[r2SCAN] Ti3Mo on amorphous SiO2 (remark: a learned potential made the glass): unrelaxed work of separation = 2.624 J/m²
[r2SCAN+SOC] hexagonal ScFeGe in P-62m, #189: orbital moments (spins along [120], Fe) = 0.063 μB, orbital moments (spins along a, Fe) = 0.061 μB
[r2SCAN+SOC] cubic Ti2MnCo in Fm-3m, #225: magnetic anisotropy constant = 0.015 MJ/m³, magnetic anisotropy energy = 0.0047 meV per magnetic atom
[r2SCAN] orthorhombic LaNi4Ir in Cmmm, #65: quadrupole coupling size (Ir) = 487 MHz, highest NQR line (Ir) = 267 MHz
[HSE06] KSrMnBr6 in P-31c: calculated band gap = 0.67 eV
[r2SCAN+SOC] tetragonal MnNi12Si3 in P4/mmm, #123: magnetic anisotropy constant = 0.078 MJ/m³, magnetic anisotropy energy = 0.042 meV per magnetic atom
[r2SCAN] monoclinic ZnH2Se2O8 in P2_1/c, #14, at 300 K: lattice thermal conductivity = 1.7 W/(m K), isotopically pure lattice thermal conductivity = 1.7 W/(m K), lattice thermal conductivity in 100 nm grains = 1.5 W/(m K), lattice thermal diffusivity = 0.76 mm²/s, heat capacity weighted anharmonic linewidth percent of frequency = 3.9
[DD-RSH-CAM] CdAlSbS in R3m, S vacancy: transition level above valence band (+2/0) = 0.24 eV, transition level below conduction band (+2/0) = 1.02 eV
[r2SCAN] monoclinic Zr3Pt2Ga4 in C2/m, #12: field gradient Vzz (Pt) = 9.61 ×10²¹ V/m², field gradient's asymmetry (Pt) = 0.40
[r2SCAN] tetragonal ScTiAu4Al2 in P4/mmm, #123, 197Au Mössbauer parameters: quadrupole splitting (Au) = 0.23 mm/s, field gradient Vzz (Au) = 1.96 ×10²¹ V/m², field gradient's asymmetry (Au) = 0.88
[r2SCAN with HSE06 band edges] trigonal ScTiSbO6 in P-31c, #163, point defect Sb_Ti, in the growth that favours it most (remark: further charges may be stable): formation energy with Fermi level in mid gap = -0.79 eV
[r2SCAN] tetragonal La2Ni3IrGa4 in P-4m2, #115: field gradient Vzz (Ir) = 11.4 ×10²¹ V/m², field gradient's asymmetry (Ir) = 0.00
[r2SCAN] tetragonal NbAgAu2 in P4/mmm, #123: field gradient Vzz (Au) = -3.81 ×10²¹ V/m², field gradient's asymmetry (Au) = 0.00, quadrupole coupling size (Au) = 50.4 MHz, highest NQR line (Au) = 25.2 MHz
[r2SCAN+SOC] orthorhombic Cr2NiRh in Pmmn, #59: orbital moments (spins along b, Cr) = 0.003 μB, orbital moments (spins along a, Cr) = 0.001 μB
[r2SCAN] tetragonal YCo4Si2 in P4_2/mnm, #136: spin wave stiffness = 451 meV Å², exchange stiffness = 11 pJ/m
[r2SCAN] ziesite (Cu2V2O7): rms displacement at 298 K (Cu, a) = 0.111 Å, rms displacement at 298 K (Cu, b) = 0.076 Å, rms displacement at 298 K (Cu, c) = 0.075 Å, rms displacement at 298 K (V, a) = 0.095 Å, rms displacement at 298 K (V, b) = 0.080 Å, rms displacement at 298 K (V, c) = 0.070 Å